| formula | method | distance to the nearest Os atom (at the step's foot) [Å] | Bader charge (at the step's foot) [e] | magnitude of its Hirshfeld spin moment (at the step's foot) [μB] |
|---|---|---|---|---|
| single Mg atom adsorbed at an A-type, square-microfaceted step of Os(0001) | r²SCAN+rVV10 | 2.78 | 1.46 | 0.00 |